Simulation summary

V$_8$Sn(101) slab (No. 139), 5.8-Å-thick slab
functional: LDA
work function: 3.59 eV

LaH$_2$I (No. 166)
functional: MGGAC
calculated direct band gap: 3.318 eV